Simulation summary

A Ti-on-vanadium substitution in Ca3VN3 [#63] (1/4 substitution) was studied in PBEsol (remark: doubtful), where its computed max. energy gap near EF equals 0.311 eV. A neutral Al vacancy (site 1 of 2) in Ga2Al4P3Sb3 [P-4m2] (24-atom cell, from the pure elements) was studied in SCAN+rVV10 (remark: doubtful: it includes the strain energy of another functional's geometry), where its energy of formation equals 3.23 eV. Within r2SCAN+SOC, a neutral Se vacancy (site 2 of 2) in CsRbLi2Se2 [P4mm] (48-atom cell, from the pure elements) (remark: doubtful: it includes the strain energy of another functional's geometry) is found to have an energy of formation of 5.01 eV. A (010)-oriented surface of AgAlS2 (silver aluminium sulfide) [#33] (t_film = 11.8 Å) was studied in LDA (remark: doubtful: it includes the strain energy of another functional's geometry), where its γ_surf equals 0.58 J m⁻². Within PBEsol, CsHgFCl2 [#11] is found to have a compression modulus of 14 GPa. Within v2-sregTM, Cd substituting for La (site 2 of 2) in La2W2O9 [P-1] (1 in 4) is found to have a net spin magnetic moment per cell of 1.004 μ_B and a maximum spin magnetic moment on a single atom of 0.402 μ_B. La substituting for Ba in Ba2Pt3ZnSi4 [C222] (1 in 6) was studied in vdW-DF-C09, where its average DOS within approximately ±0.4 eV of the Fermi level equals 0.452 states/eV per atom. ZrScCo4Al2 [#123] was studied in rev-vdW-DF2, where its average DOS within approximately ±0.4 eV of the Fermi level equals 0.611 states/eV per atom, its spin polarization ratio near the Fermi energy equals 14.44 % and its maximum spin magnetic moment on a single atom equals 0.421 μ_B.